First-principles data

- the reaction CH3OH* → CH3O* + H* on Mo/Si-terminated tetragonal MoSi2(110): harmonic transition-state theory on r²SCAN+rVV10//rev-vdW-DF2 (remark: the same calculation in rev-vdW-DF2 missed its lab check on barriers) log10 of the forward rate constant in s⁻¹ (200 °C) 3.5, log10 of the forward rate constant in s⁻¹ (300 °C) 5.1, log10 of the forward rate constant in s⁻¹ (400 °C) 6.2, log10 of the backward rate constant in s⁻¹ (300 °C, per site at unit coverages) 0.9, log10 of the reaction probability per collision from the gas (300 °C) -3.2
- ZrN (zirconium nitride) (space group Fm-3m), under a constant hydrostatic tension of 2 GPa, in tension along [111], other stresses relaxed, stress and strain counted from the hydrostatic state: r2SCAN meta-GGA (remark: past the first instability in r2SCAN) lowest phonon frequency (over a small supercell's wavevectors without the translations, negative if imaginary, at 20% tensile strain) -3.01 THz, lowest phonon frequency (over a small supercell's wavevectors without the translations, negative if imaginary, at 22.5% tensile strain) -5.37 THz, lowest phonon frequency (over a small supercell's wavevectors without the translations, negative if imaginary, at 25% tensile strain) -7.01 THz, lowest phonon frequency (over a small supercell's wavevectors without the translations, negative if imaginary, at 37.5% tensile strain) -11.93 THz
- gas-phase dissociative electron attachment e⁻ + Ni(OH)(hfac) → Ni(OH)⁻ + hfac, hfac: hexafluoroacetylacetonato: B2GP-PLYP-D3(BJ)//ωB97X-D3(BJ) (remark: not checked against measurements; a ground state's spin is unsure) thermochemical threshold energy at 0 K 3.78 eV
- (2×1)-reconstructed Ge(100) surface with each dimer atom capped by a single H, etch step (*Ge)2(*GeH)GeH + HBr(g) → (*Ge)(*GeH)GeHBr + *GeH (HBr breaking the Ge-Ge back bond), 1.28 nm² cell: r²SCAN+rVV10 (remark: its k-points omit Γ, so the gap may be too wide) highest occupied level of the slab (before the step, relative to vacuum) -4.93 eV, lowest unoccupied level of the slab (before the step, relative to vacuum) -3.54 eV, highest occupied level of the slab (after the step, with any gaseous product gone, relative to vacuum) -5.24 eV, lowest unoccupied level of the slab (after the step, with any gaseous product gone, relative to vacuum) -3.82 eV
- Re_3/TiC(100) (clean surface), unreacted with the surface: DFT (PBEsol) (remark: the same calculation in r2SCAN+rVV10 missed its lab check) energy of the heaped or upright form less the flat-lying form 2.39 eV
- pristine Ti(0001), N atom (in C2H6N; bonded to 2 C, and to 2 Ti of the surface) of reacted SiMe2(NMe2)2 (split into C4H10NSi (on Ti), 2 × H (on Ti) and C2H6N (on Ti)), coverage 0.84 per nm²: RPBE ΔSCF on r²SCAN+rVV10 geometries (remark: its lab check passed, but had no case like this; other products may be lower) core-level N 1s binding energy (from the Fermi level, calibrated to one measured line) 398.57 eV
- the transition state in the aqueous cleavage of the Ge-Si bond of GeH2(SiH3)-SiH3 (a cluster model of SiGe) by water, 1 further explicit water, in pure water, direct path with no adduct; at this point: Ge-O forms, Ge-Si breaks and H transfer: B3LYP-D4/C-PCM Ge-Si distance (bond to the leaving group) 3.066 Å, magnitude of the imaginary frequency 179 cm-1, Ge-O distance (forming bond) 2.007 Å, angle between the forming bond and the bond to the leaving group 76 degrees
- gaseous MoO2ClBr, name: bromochlorodioxomolybdenum: G0W0@ωB97X-D3(BJ)//ωB97X-D3(BJ) (remark: not checked against measurements) binding energy of occupied level 13 (counted from the highest, with levels of like energy grouped) 25.5 eV, binding energy of occupied level 14 (counted from the highest, with levels of like energy grouped) 29.1 eV
- fluorinated monoclinic HfO2(-111), with 18.3 F per nm², reaction Hf* + 4 F* + HNMe2(g) → Hf vacancy + HfF3(NMe2)(g) + HF(g) at a top Hf atom (originally bonded to 6 F; already out on the surface, 6.3 Å from its lattice site), in a rebuilt form of the surface, 1.31 nm² cell: HSE06-D3(BJ)//r²SCAN+rVV10 (remark: r2SCAN+rVV10 missed its lab check on which materials etch; the surface has many rebuilt forms, and lower ones may exist; the surface is metastable, as it has a lower form) overall reaction energy per atom removed 3.50 eV
- amorphous oxide of In and Zn in the atomic ratio 2:1, O atom (neighbours Zn at 2.17 Å (which has 5 O), In at 2.27 Å (5 O), In at 2.28 Å (5 O), In at 2.30 Å (5 O), In at 2.31 Å (6 O); 2.33 Å from the defect) at an O vacancy (charge 0; the missing O was bonded to 3 In; nearest metals In at 1.7 Å, In at 2.3 Å, In at 2.5 Å, In at 3.0 Å and In at 3.2 Å): r2SCAN meta-GGA (remark: such values missed their lab check; a learned potential made the glass; the structure isn't a minimum in HSE06) quadrupole coupling C_Q of ¹⁷O 1.80 MHz, field-gradient asymmetry η 0.85
- ZnO (zinc oxide), Pd replacing Zn (Pd_Zn), charge +1, spin 3/2, about C3v symmetry, nucleus: Zn with 4 O at 1.96 to 2.01 Å, 3.29 Å from the atom with the most spin, mean of 3 alike: HSE06 hybrid DFT (remark: the isotropic part lacks core polarization) isotropic ⁶⁷Zn hyperfine coupling a -1.64 MHz, axial ⁶⁷Zn hyperfine coupling b (A∥ = a + 2b) -0.24 MHz
- reactant complex of the gas-phase protolysis Sc(MeCp)3 + CH3OH → Sc(CH3O)(MeCp)2 + MeCpH, singlet; MeCpH: 1-methylcyclopentadiene: ωB97M-V//ωB97X-D3(BJ) (remark: not checked against measurements) enthalpy at 298 K relative to the separated reactants -58.2 kJ/mol
- bare TiN(111), ending in Ti, etch step CCl4(g) → CCl (on 3 Ti) + 3 Cl (each on 3 Ti) (CCl4 breaking its C-Cl bond), 0.93 nm² cell: r²SCAN+rVV10 (remark: its electronic state is in doubt; r2SCAN+rVV10's magnetism here may be an artefact) zero-point correction to the reaction energy (from the separated reactants to the product) -0.02 eV
- TiN/Al0.67Sc0.33N/TiN stack in short circuit ((0001)-oriented wurtzite film, Ti-terminated (111) electrodes), 8 cation planes thick, ordered alloy with zigzag chains of the rarer cation, rock-salt TiN strained to fit the film, single domain, with 1/3 O added for each outermost cation at its top interface, polarized toward the top interface: r²SCAN+rVV10 (remark: not checked against measurements; the electrode is strained by up to 5.6%) out-of-plane zero-field polarization of the structure in the film's middle (counted from the layered hexagonal structure) 111.0 μC/cm², electric displacement field in the film's middle 113.7 μC/cm², out-of-plane strain in the film's middle (relative to the bulk at the same in-plane lattice) 0.7 %
- amorphous oxide of In and Zn in the atomic ratio 1:2, Zn atom (bonded to 4 O at 1.90 to 2.03 Å), defect-free, quenched sample 6: HSE06 on r²SCAN geometries (remark: such values missed their lab check; a learned potential made the glass) quadrupole coupling C_Q of ⁶⁷Zn 20.2 MHz
- TiAl (titanium aluminide) (space group P4/mmm), L10 structure, in compression along [110], other stresses relaxed: r2SCAN meta-GGA (remark: not checked against measurements; approximate; only a few wavevectors were tested) true stress at the first instability (an elastic one) 30.2 GPa, engineering compressive strain at the first instability 12.1 %
- AlN (aluminum nitride), N–N complex (N_i–N_i), charge -1, C1 symmetry, local vibrational mode: the 2nd highest of 3 found about its light atoms, mainly a stretch of N-N: PBEsol at r²SCAN's lattice (remark: the defect has a further local mode, which wasn't calculated) harmonic wavenumber 1122 cm-1
- *CHOH → *COH + *H on NiAl(100) (Al-terminated): rev-vdW-DF2 C-H distance in the transition state (breaking bond) 1.79 Å, magnitude of the transition state's imaginary frequency (rigid slab) 827 cm-1, net Bader charge on the adsorbate in the transition state -1.60 e, zero-point correction to the forward barrier -0.16 eV
- amorphous In-Ga-Zn-O (In:Ga:Zn = 1:2:1), O atom (neighbours Ga at 1.81 Å (which has 5 O), Zn at 1.93 Å (4 O), In at 2.15 Å (5 O); 2.72 Å from the defect) at an O vacancy holding two H (charge 0; as two H on metals; the missing O was bonded to 2 In, 1 Ga and 1 Zn; nearest metals Zn at 2.1 Å, In at 2.2 Å, Ga at 2.3 Å, In at 2.4 Å and In at 3.3 Å): HSE06 on r²SCAN geometries (remark: such values missed their lab check; a learned potential made the glass) quadrupole coupling C_Q of ¹⁷O -2.42 MHz, field-gradient asymmetry η 0.86
- rhombohedral lanthanum aluminate, vacancy on the O sublattice (V_O), net spin 0 μB at charge +2 and 1 μB at charge +1: HISS (remark: such barriers missed their lab check, and real ones can be far lower) classical capture barrier from the configuration-coordinate curves (electron capture at charge +2) 0.09 eV, Marcus capture barrier (electron capture at charge +2) 0.09 eV, classical capture barrier from the configuration-coordinate curves (hole capture at charge +1) 1.91 eV, Marcus capture barrier (hole capture at charge +1) 1.57 eV
- cubic yttrium oxide (space group Ia-3), Al–H complex (Al_Y–H_i), charge +2, spin 1/2, on the Y site with 6 O at a mean 2.28 Å, about C1 symmetry, nucleus: O with 4 Y at 2.23 to 2.38 Å, 2.75 Å from the atom with the most spin: HSE06 hybrid DFT principal ¹⁷O hyperfine value (smallest in size) -1.65 MHz, principal ¹⁷O hyperfine value (middle in size) -1.83 MHz, principal ¹⁷O hyperfine value (largest in size) -39.7 MHz, core-polarization part of the isotropic ¹⁷O hyperfine coupling 10.7 MHz
- Nb_Hf near the a-HfO2/a-SiO2 interface, 0.2 Å into the amorphous HfO2 from interface 2, at a site bonded to 7 O: HSE06 hybrid DFT (remark: one site in one model; includes a wider rearrangement of the stack; not converged with the cell's size; this method missed its lab check) effective correlation energy U (charge -2) -0.66 eV, effective correlation energy U (charge -3) 1.39 eV
- β-ZrF4(100), reaction Zr(CH3COO)2* + F* + CH3COOH(g) → Zr(CH3COO)3* + HF(g) at a top Zr atom (originally bonded to 6 F), 1.54 nm² cell: RPBE//r²SCAN+rVV10 (remark: not checked against measurements) reaction energy of the ligand's uptake 0.44 eV
- the reaction SiIOC(CH3)(CHC(CH3)(O))* → acac* + SiI* on Ni/Si-terminated NiSi(010) (axes b < a < c), acac: acetylacetonate: rev-vdW-DF2 O-Si distance in the transition state (breaking bond) 2.33 Å, magnitude of the transition state's imaginary frequency (rigid slab) 15 cm-1, net Bader charge on the adsorbate in the transition state -1.94 e, zero-point correction to the forward barrier 0.00 eV
- gaseous NiH(Me-amd), Me-amd: N,N'-dimethylacetamidinate: ωB97X-D3(BJ) dipole moment 3.33 D
- Si (silicon), As–Pt complex (As_Si–Pt_Si), net spin 0 μB at charge +1 and 1 μB at charge 0: HSE06 + one-dimensional multiphonon theory (remark: from an extrapolated curve; other routes probably dominate; such values missed their lab check badly, and real capture can be far faster) direct multiphonon capture cross-section at 150 K (hole capture at charge 0) 3.8e-22 cm², direct multiphonon capture cross-section at 450 K (hole capture at charge 0) 1.1e-18 cm², direct multiphonon capture coefficient at 300 K (hole capture at charge 0) 8.6e-13 cm³/s, activation energy of the capture cross-section near 300 K (hole capture at charge 0) 0.20 eV
- α-cristobalite SiO2(101) surface with 4.9 single silanol groups/nm², reaction O-H* + LaCp3 → O-La(C5H5)2* + CpH (first ligand exchange), 1.63 nm² cell: r²SCAN+rVV10 (remark: not checked against measurements) adsorption energy before reaction (negative if bound) -1.61 eV, reaction energy (from the separated reactants to the separated products) -0.29 eV, reaction energy (from the separated reactants to the separated products, at the best site found) -1.01 eV, reaction energy (from the separated reactants to the adsorbed products, before desorption) -1.33 eV, desorption energy of the gaseous product 1.05 eV
- H at an interstitial site in amorphous In-Ga-Mg oxide (In:Ga:Mg = 1:1:1 at. ratio), mean over sites: r2SCAN meta-GGA (remark: a learned potential made the glass; not checked against measurements; the RPA puts such levels lower in energy; some of its traps are shallow in r2SCAN, and may ionise in a larger cell) transition level below conduction band (+1/-1) -0.44 eV, transition level below conduction band (+1/-1, after any downhill hop at each charge) -0.48 eV
- substitutional zinc on an ruthenium site in a-Ru80P20, mean over sites: PBEsol on r²SCAN geometries (remark: not checked against measurements; a learned potential made the glass; sites were chosen for an easy hop of the host's atom) binding energy to a neighbouring Ru vacancy (positive if they attract) 0.22 eV, barrier to hop into a neighbouring Ru vacancy 0.36 eV
- amorphous In-Ga-Zn-O (In:Ga:Zn = 5:1:6), O atom (bonded to 3 In; 2.71 Å from the defect) at an O vacancy holding one H (charge +1; as H on metal; the missing O was bonded to 3 In; nearest metals In at 2.1 Å, In at 2.3 Å, In at 2.5 Å, Zn at 3.4 Å and In at 3.5 Å): r2SCAN meta-GGA (remark: such values missed their lab check; a learned potential made the glass) quadrupole coupling C_Q of ¹⁷O 3.02 MHz, field-gradient asymmetry η 0.86
- HCOOH(ads) → CHOH(ads) + O(ads) on MeCp-covered Ir(111) (1.9 MeCp/nm²), 1.61 nm² cell: rev-vdW-DF2 (remark: this method missed its lab check on clean surfaces' barriers; any barrier to entering the layer is left out) energy of the transition state relative to the gas-phase reactant 0.12 eV
- [TaO(C2H4NO2)(OH)3]- (solvent: water), distorted octahedral, singlet, ligand bound by 1 O on N and 1 carbonyl O, protonated at amide N; ligand, in any protonation state: acetohydroxamate: B3LYP-D4/C-PCM with no outer waters O-H bond length of the most positive H 0.968 Å, zero-point energy 285.4 kJ/mol, coordination number of Ta 6